First-principles data

LDA predicts that VMoSe4 [P-6m2] (remark: doubtful: it includes the strain energy of another functional's geometry) has a formation energy of -0.7 eV/atom.
GGA-PBEsol gives NaZnP [P4/nmm] a formation energy of -0.4 eV/atom.
GGA-PBE predicts that HgSnSe2 [R-3m] has a formation energy of -0.2 eV/atom.
GGA-PBE predicts that TaNbN2 [Pmm2] (remark: doubtful: it includes the strain energy of another functional's geometry) has a formation energy of -1.1 eV/atom.
GGA-PBEsol predicts that alpha-BiNbO4 has a formation energy of -2.2 eV/atom.
rev-vdW-DF2 predicts that PbGeAs2 [R3m] has a formation energy of 0.1 eV/atom.
r²SCAN+D4 gives hexagonal GaTe [P63/mmc] (remark: doubtful: it includes the strain energy of another functional's geometry) a formation energy of -0.4 eV/atom. When GaTe (C2/m) is measured, the formation enthalpy is -78 kJ/mol (298 K, calorimetry).
GGA-PBEsol gives Ba3ZrTi2O9 [P4mm] a formation energy of -3.3 eV/atom.
SCAN gives ordered Hf0.5Zr0.5O2 [P2_1/c] (remark: doubtful: it includes the strain energy of another functional's geometry) a formation energy of -3.8 eV/atom.
PET-OMAD-S (machine-learned potential) predicts that ordered AlP0.875As0.125 [R3m] has a formation energy of -0.5 eV/atom.
GGA-PBEsol predicts that SnCd5O6 [P31m] has a formation energy of -1.1 eV/atom.
PET-OMat-S (machine-learned potential) gives Pt2Ni2GeSi3 [Pm] a formation energy of -0.5 eV/atom.
r²SCAN gives BaNiSTe [Pmm2] (remark: doubtful: it includes the strain energy of another functional's geometry) a formation energy of -1.1 eV/atom.
GGA-PBE predicts that ordered W0.875Mo0.125 [P-4m2] has a formation energy of 0.1 eV/atom.
PET-OMat-S (machine-learned potential) predicts that HfFe2 [Fd-3m] has a formation energy of -0.3 eV/atom.
GGA-PBE predicts that LiSr3TaO6 [R-3c] has a formation energy of -2.8 eV/atom.
PW91 predicts that ordered Sn0.5Ge0.5 [P2/c] (remark: doubtful: it includes the strain energy of another functional's geometry) has a formation energy of 0.2 eV/atom.
revTPSS gives Zr3Zn [Pmm2] (remark: doubtful: it includes the strain energy of another functional's geometry) a formation energy of 0.0 eV/atom.
GGA-PBEsol predicts that Gd2SiWO8 [I-4] has a formation energy of -3.0 eV/atom.
GGA-PBE predicts that La2ScAl3O9 [Cmmm] has a formation energy of -3.2 eV/atom.
RPBE predicts that ordered Ga0.5Al1.5S3 [R3] (remark: doubtful: it includes the strain energy of another functional's geometry) has a formation energy of -0.8 eV/atom.
r²SCAN predicts that TaZrTi2N4 [C2/m] has a formation energy of -1.7 eV/atom.
vdW-DF-C09 gives Sr2ZrSnO6 [P4/mmm] (remark: doubtful: it includes the strain energy of another functional's geometry) a formation energy of -3.0 eV/atom.
r²SCAN gives NaAgAs [P6_3/mmc] a formation energy of -0.2 eV/atom.